Calculated properties

r2SCAN gives monoclinic Ba3Au4Zn7 (#12) a R at λ = 450 nm of 58 %, a R at λ = 550 nm of 59 %, a R at λ = 633 nm of 61 % and a R at λ = 650 nm of 62 %.
r2SCAN+rVV10 predicts that triclinic Cd2CP2O6Cl2·5H2O (#2) has an elastic stiffness constant C11 of 70.3 GPa, an elastic stiffness constant C12 of 16.5 GPa, an elastic stiffness constant C13 of 18.1 GPa, an elastic stiffness constant C22 of 62.4 GPa, an elastic stiffness constant C23 of 11.7 GPa and an elastic stiffness constant C33 of 53.2 GPa.
r2SCAN+rVV10 gives GaSBr7 (Pc) a formation energy per atom of -0.45 eV per atom.
r2SCAN predicts that LiTbGe (P-62m) has a mean Bader charge on lithium atoms of 0.84 e, a mean Bader charge on terbium atoms of 1.46 e and a mean Bader charge on germanium atoms of -2.30 e.